First-principles data

DFT-PBE gives Ba2SSe [#123] a volume of 35.3 Å³/atom.

rSCAN gives Br6Cs3Y [#225] (under 6 GPa) an electron effective mass of 0.71 m₀.